First-principles data

AsB (F-43m, no. 216), cleavage along the (111) plane, complementary B- and As-terminated surfaces, initial interplanar distance 2.07 Å at the cleavage plane
functional: r²SCAN
remark: on a k-mesh that may miss the band edges
calculated bandgap at a rigid opening displacement of 1.05 Å: 0.64 eV
calculated bandgap at a rigid opening displacement of 1.4 Å: 0.00 eV
calculated bandgap at a rigid opening displacement of 1.9 Å: 0.00 eV
calculated bandgap at a rigid opening displacement of 2.6 Å: 0.00 eV
calculated bandgap at a rigid opening displacement of 3.6 Å: 0.00 eV

baddeleyite (O2Zr), vacancy–Sr defect pair (Vac_O–Sr_Zr), charge -1, spin 1/2, on the O site with 3 Zr at a mean 2.09 Å, about C1 symmetry, nucleus: Zr with 7 O at 2.04 to 2.29 Å, 3.53 Å from the atom with the most spin
functional: PBEsol on HSE06 geometries
remark: hardly checked against measurements for such a metal; the orbital term is left out, and may be large; the isotropic part lacks core polarization
⁹¹Zr dipolar hyperfine term T (A∥ = a_iso + 2T): -0.76 MHz